compound & symmetry & system & functional & remark & result \\
\hline
amorphous 3:1:1 indium-gallium-zinc oxide & - & In atom (bonded to 6 O; 3.87 Å from the defect) at an O vacancy (charge +2; the missing O was bonded to 2 In and 2 Zn; nearest metals Zn at 2.2 Å, In at 2.5 Å, Zn at 2.6 Å, In at 2.7 Å and Zn at 3.6 Å) & HSE06 on r2SCAN geometries & such values missed their lab check, which had only other elements; a learned potential made the glass & quadrupole coupling C_Q of ¹¹⁵In 146 MHz \\
the reaction SiH2F2* → SiH2F* + F* on Si/Ti-terminated Ti5Si3(0001) & - & - & rev-vdW-DF2 & the program warned about an electronic state; the barrier may be too low, as DFT didn't follow the whole path & F-Si distance in the transition state (breaking bond) 2.26 Å; magnitude of the transition state's imaginary frequency (rigid slab) 150 cm-1; net Bader charge on the adsorbate in the transition state -1.23 e; zero-point correction to the forward barrier -0.04 eV \\
2-atom Mg nanocluster on the hydroxylated α-Al$_2$O$_3$(0001) surface carrying 15.3 bridging OH per nm² & - & putative global minimum, unreacted with the surface & PBEsol & the same calculation in r2SCAN+rVV10 missed its lab check; the flat form isn't level & binding energy per atom against isolated adatoms (positive if bound) 0.03 eV; energy to detach one atom as an isolated adatom 0.07 eV; energy per atom relative to the bulk metal 1.27 eV; binding energy per atom against free atoms (positive if bound) 0.45 eV \\
polar orthorhombic (Pca21) HfO2 with Ba on 6.25% of the cation sites and Nb on 12.5% of the cation sites & - & stress-free, one quasi-random Hf26Nb4Ba2O64 cell, uniform polarization reversal through the tetragonal structure & HSE06 on r2SCAN+rVV10 geometries & not checked against measurements & switching barrier 39.7 meV per formula unit \\
β-Si$_3$N$_4$(0001) with NH$_2$ at 6.0 × 10¹⁴ cm⁻² and NH at 6.0 × 10¹⁴ cm⁻² & - & reaction N-H* + N-Ti(OiPr)3* → (N)2Ti(OiPr)2* + iPrOH (later ligand exchange; following N-H* + Ti(OiPr)4 → N-Ti(OiPr)3* + iPrOH; the grafted Ti is bonded to one NH of the surface), periodic cell with a 1.50 nm² cross section & r2SCAN+rVV10 & charges from the smooth valence density & Bader charge of the reacting N atom at the transition state -1.77 e; Bader charge of the reacting H atom at the transition state 0.64 e; Bader charge of the reacting Ti atom at the transition state 2.18 e; Bader charge of the reacting O atom at the transition state -1.24 e \\
an extra Mg atom in amorphous Na2Si2O5 & - & charge +2, mean over cells' lowest sites & r2SCAN & a learned potential made the glass & Bader charge of Mg 1.75 e; net spin moment 0.0 μB \\
GaN & - & defect pair of a Cd-on-Ga substitution and a S-on-N substitution, ground-state configuration in each charge state & DD-r2SCAN & not checked against measurements & relaxation volume (charge 0) 19.7 Å³; slope of the formation energy with tensile biaxial strain in the (001) plane (charge 0) -376 meV/%; slope of the formation energy with tensile strain under uniaxial stress along [100] (charge 0, minimum over orientations) -150 meV/%; slope of the formation energy with tensile strain under uniaxial stress along [100] (charge 0, maximum over orientations) -115 meV/% \\
AlN & - & defect pair of a Ga-on-Al substitution and a Ge-on-Al substitution, charge 0, spin 1/2, about Cs symmetry, nucleus: Al with 4 N at 1.86 to 1.90 Å, 3.16 Å from the atom with the most spin, mean of 2 alike & DD-PBE0 on HSE06 geometries & this charge is never the stable one; rough, as it's sensitive to the k-mesh; the isotropic part lacks core polarization & isotropic ²⁷Al hyperfine coupling a 13.5 MHz; axial ²⁷Al hyperfine coupling b (A∥ = a + 2b) 1.38 MHz \\
Ga$_2$O$_3$ & R$\bar{3}$c & corundum structure, (0001)[1$\bar{1}$00] shear, all other stress components relaxed & r2SCAN & not checked against measurements & engineering shear strain at the peak stress 21 % \\
fluorinated monoclinic HfO2(-111), with 18.3 F per nm² & - & surface Hf atom (bonded to 4 F and O, and to 2 N of the adsorbate; 0.3 Å above the adsorbate-free surface's top heavy atom) beside intact adsorbed Sn(NMe2)4, coverage 0.76 per nm² & r2SCAN ΔSCF on r2SCAN+rVV10 geometries & its lab check passed, but had no case like this; the surface is metastable, as it has a lower form; its calibration, in a metal, may not carry over; a bond of the surface opens; less sure, as electrons probably drifted into a level that the hole pulls down; less sure for a transition metal in a compound & core-level Hf 4f7/2 binding energy (from the vacuum level of the adsorbate-free surface, calibrated to one measured line) 24.61 eV \\
amorphous In-Ga oxide (In:Ga = 1:5) & - & Ga atom (bonded to 4 O at 1.81 to 1.94 Å), defect-free, quenched sample 7 & LAK on r2SCAN geometries & such values missed their lab check; a learned potential made the glass & quadrupole coupling C_Q of ⁷¹Ga 16.7 MHz \\
aqueous cleavage of the Si-H bond of Si(OH)-H on an edge of a ten-atom cage cut from silicon and capped with H, as on a (100) face (a cluster model of silicon) by HF with H3O⁺ & - & reactants plus 3 explicit H2O, preformed etchant complex conc. 1 M, associative mechanism & LC-ωPBE-D3(BJ)/SMD//B3LYP-D4 & this method missed its lab check; the change with temperature is unreliable & log10 of the Eyring rate per bond in s⁻¹ (80 °C, 1 mol/L of preassociated etchant) 0.2 \\
aqueous-phase reaction [Cd(C$_2$H$_7$NO)(H$_2$O)$_4$]²⁺ + C$_2$H$_7$NO → [Cd(C$_2$H$_7$NO)$_2$(H$_2$O)$_2$]²⁺ + 2 H$_2$O & - & ligand, in any protonation state: ethanolamine & r2SCAN-D4/SMD//B3LYP-D4 with 12 explicit outer waters & the same calculation in ωB97M-V/SMD missed its lab check; the method's mean absolute error on like measurements is 2.9 log units & log10 of the binding constant at 25 °C 2.4 \\
clean (10$\bar{1}$0) surface of wurtzite ZnO & - & C atom (in C2H6N; bonded to 3 H and N; one of 2 alike) of the adsorbed product of the step ZrCp(NMe2)3 → Zr(C5H5)(NMe2)2* + NMe2*, coverage = 0.75/nm2 & PBEsol ΔSCF on r2SCAN+rVV10 geometries & not checked against measurements; the product may have lower forms & core-level C 1s binding-energy shift (relative to C bonded to 3 H and N in gaseous ZrCp(NMe2)3) -0.70 eV \\
bilayer model 2 of a-SiO$_2$ on top of a-InGaZnO$_4$ & - & O atom (bonded to 1 H at 0.96 Å, 1 Ga at 2.05 Å and 1 In at 2.07 Å; bonded to the added H; 0.9 Å into the amorphous InGaZnO4 from the interface) at interstitial H (charge +1; 0.6 Å into the amorphous InGaZnO4 from the interface) in a stack & PBEsol ΔSCF on HSE06 geometries & atoms' shifts narrowly missed their lab check; one small model of the interface; atoms move off their sites & core-level O 1s binding-energy shift (relative to the same atom without the defect) 1.57 eV; initial-state part of the O 1s shift (relative to the same atom without the defect) 1.02 eV; final-state (screening) part of the O 1s shift (relative to the same atom without the defect) 0.55 eV \\
non-crystalline In-Zn oxide of metal composition In:Zn = 1:5 & - & O atom (neighbours Zn at 1.91 Å (which has 4 O), Zn at 1.94 Å (4 O), Zn at 2.00 Å (4 O), Zn at 2.01 Å (3 O); 2.55 Å from the defect) at interstitial H (charge -1; as H on metal; nearest metals Zn at 1.7 Å, Zn at 1.8 Å, Zn at 2.2 Å, Zn at 2.7 Å and Zn at 2.7 Å) & r2SCAN & such values missed their lab check; a learned potential made the glass; usually not the lowest form at this charge & quadrupole coupling C_Q of ¹⁷O -2.62 MHz; field-gradient asymmetry η 0.20 \\
non-crystalline Ga-Zn oxide of metal composition Ga:Zn = 5:1 & - & O atom (bonded to 3 Ga; 3.01 Å from the defect) at an O vacancy (charge 0; the missing O was bonded to 2 Ga and 1 Zn; nearest metals Ga at 1.6 Å, Ga at 1.6 Å, Zn at 2.3 Å, Ga at 2.9 Å and Ga at 3.2 Å) & LAK on r2SCAN geometries & such values missed their lab check; a learned potential made the glass & quadrupole coupling C_Q of ¹⁷O 5.14 MHz \\
non-crystalline Ga-Zn oxide of metal composition Ga:Zn = 1:1 & - & 12 non-hydroxyl O atoms (those within 4 Å of the defect) at interstitial H (charge +1; as a hydroxyl; nearest metals Ga at 2.4 Å, Ga at 2.4 Å, Zn at 2.5 Å, Zn at 2.6 Å and Zn at 2.9 Å) & r2SCAN & not checked against measurements; a learned potential made the glass; without the cell's charged background, about 0.2 eV higher per unit of positive charge & mean initial-state O 1s binding-energy shift (relative to the same atoms without the defect) 0.22 eV \\
Cl_O in a-In$_2$O$_3$ & - & replacing O that was bonded to In at 2.10, 2.18, 2.21 and 2.22 Å, Fermi energy at the conduction band edge, with respect to ½Cl$_2$ and ½O$_2$ & HSE06 & a learned potential made the glass; not checked against measurements; one site in one model; includes a lasting rearrangement of the glass & formation energy (charge +1) 0.83 eV \\
amorphous 1:1:2 indium-gallium-zinc oxide & - & O atom (bonded to 1 In, 1 Ga and 2 Zn; 2.59 Å from the defect) at interstitial H (charge -1; as a hydroxyl; nearest metals Zn at 2.2 Å, In at 2.4 Å, Zn at 2.4 Å, Zn at 2.7 Å and Zn at 3.0 Å) & HSE06 on r2SCAN geometries & such values missed their lab check; a learned potential made the glass; it may ionize in a larger cell; metals trap two of the electrons, and in HSE06 such forms are almost never as stable as charge +1 & quadrupole coupling C_Q of ¹⁷O 3.80 MHz \\
Ru diffusion along the Rh(111)/O-terminated α-quartz SiO$_2$(0001) coincidence interface & - & 13:4 heterointerface supercell, azimuthal angle 13.9°, misfit strain of -1.5% and -1.5% accommodated in SiO$_2$ & PBEsol & the same calculation in r2SCAN missed its lab check; an idealized interface & migration barrier of the pair of substitutional Ru and a vacancy on Rh sites (along [-101]) 3.05 eV; migration barrier of the pair of substitutional Ru and a vacancy on Rh sites (along [1-21]) 3.05 eV; migration barrier of the Ru interstitial or interstitialcy (along [-101]) 1.98 eV; migration barrier of the Ru interstitial or interstitialcy (along [1-21]) 1.98 eV \\
elementary step SiH$_3$Cl(ads) → SiH$_3$(ads) + Cl(ads) on CsCl-structured RuSi(110) terminated by both Ru and Si, at PF$_3$ precoverage of 3.1 nm⁻² & - & simulation cell of 0.97 nm² in the surface plane & optB88-vdW//rev-vdW-DF2 & the same calculation in rev-vdW-DF2 missed its lab check on clean surfaces' barriers; the barrier may be too high, as the path starts above the reactants' lowest state & reverse activation barrier from the separately adsorbed products 0.52 eV; energy of the transition state relative to the gas-phase reactant -0.53 eV; energy of the transition state less that on the clean surface, both relative to the gas 0.14 eV \\
O$_3$* → O$_2$* + O* on Ir(111) with 1.9 hfac ligands per nm² preadsorbed & - & 1.61 nm² cell, hfac: hexafluoroacetylacetonate & harmonic transition-state theory on rev-vdW-DF2 & this method missed its lab check on clean surfaces' barriers; no saddle, as the path falls straight to the products & log10 of the backward rate constant in s⁻¹ (300 °C, per site at unit coverages) -4.4; log10 of the reaction probability per collision from the gas (300 °C, if the layer doesn't block it) 0.0 \\
adsorbed CH$_3$CHC on the Al/Cu-terminated (001) facet of the η2 phase of CuAl (lattice parameters a > c > b) & - & - & rev-vdW-DF2 & this method missed its lab check & formation energy (against CH4(g) and H2(g)) 3.24 eV \\
rhombohedral LaAlO3 & R-3c & F on O's site next to Mg on Al's site, in its lowest form at each charge & HSEsol & rough, as the host's stress is far from linear; the supercell may bias an open shell's anisotropy; not checked against measurements & slope of the formation energy with tensile biaxial strain in the (001) plane (charge +1, Fermi level at the valence band top) -194 meV/%; slope of the formation energy with tensile strain under uniaxial stress along [100] (charge +1, Fermi level at the valence band top, minimum over orientations) -40 meV/%; slope of the formation energy with tensile strain under uniaxial stress along [100] (charge +1, Fermi level at the valence band top, maximum over orientations) -29 meV/% \\
F in place of one Al atom 2.9 Å below the Al-terminated NiAl(100) surface & - & F relaxes off the site & RPBE on rescaled rev-vdW-DF2 geometries & the same calculation in rev-vdW-DF2 missed its lab check on pure metals; the clean slab may be magnetic & substitution energy (F taken from gaseous HF minus ½ H2, Al returned to solid Al) 2.84 eV \\
non-crystalline In-Ga oxide of metal composition In:Ga = 1:2 & - & O atom (bonded to 1 In and 2 Ga; 3.73 Å from the defect) at an O vacancy holding two H (charge +2; as one H on metal and a hydroxyl; the missing O was bonded to 3 Ga; nearest metals Ga at 2.0 Å, Ga at 2.1 Å, Ga at 2.3 Å, Ga at 2.8 Å and Ga at 3.1 Å) & HSE06 on r2SCAN geometries & such values missed their lab check; a learned potential made the glass & quadrupole coupling C_Q of ¹⁷O 5.37 MHz \\
Si$_2$Ti & Cmcm & vacancy-assisted Rh migration, substituting for Si, with an Si vacancy partner, cell setting a < c < b & r2SCAN & not checked against measurements; activation energies built on it missed their lab check & migration barrier (within the (010) plane) 1.18 eV; upper bound on the migration barrier (in all three dimensions) 2.55 eV; top of the highest hop in which the guest moves (above the lowest guest-vacancy pair) 1.18 eV \\
V_O near the interface of nitrided SiO$_2$ on Si(110) & - & a-SiO$_2$ side, 3.4 Å from interface 1, site with 2 Si nearest neighbors & HSE06 & one site in one model; a metastable level; this method missed its lab check & transition level above valence band of Si (+2/+1) 0.05 eV; transition level below conduction band of Si (+2/+1) 1.08 eV; transition level above valence band of amorphous SiO2 (+2/+1) 3.58 eV; transition level below conduction band of amorphous SiO2 (+2/+1) 3.89 eV \\
a free-standing (001) film of 6 cation layers cut from polar orthorhombic (Pca21) ZrO2 & - & polar axis c, 1×2 cell, with 2 × (OH⁻ added on the positive face and H⁺ added on the negative face), doped with 1 Zn for Zr and 1 O vacancy per 53 Å² cell, dopants in the outermost cation layer at the polarization's positive face & PBEsol on r2SCAN+rVV10 geometries & not checked against measurements; the doped film is only metastable & solution energy (taking up wurtzite ZnO and giving off monoclinic ZrO2) 0.422 eV per Zn \\
gaseous Ni(CO)3(thf) & - & name: tricarbonyl(tetrahydrofuran)nickel & binary-encounter-Bethe (BEB) theory on G0W0 levels//ωB97X-D3(BJ) & not checked against measurements & total electron-impact ionization cross section at 8 eV 0.0936 Å²; total electron-impact ionization cross section at 10 eV 0.668 Å²; total electron-impact ionization cross section at 12 eV 1.32 Å²; total electron-impact ionization cross section at 15 eV 2.87 Å²; total electron-impact ionization cross section at 20 eV 7.52 Å²; total electron-impact ionization cross section at 30 eV 15.4 Å² \\
(10$\bar{1}$0) face of α-quartz SiO$_2$ carrying 7.6 vicinal silanol groups per nm² & - & etch step (*O)3SiF + H2O(g) → (*O)2SiF(OH) + *OH (H2O breaking the Si-O back bond), periodic slab with a lateral area of 1.31 nm² & HSE06-D3(BJ)//r2SCAN+rVV10 & not checked against measurements & adsorption energy before reaction (negative if bound) -0.77 eV; reaction energy (from the separated reactants to the product) -0.22 eV; reaction energy (from the separated reactants to the product, at the best site found) -0.37 eV \\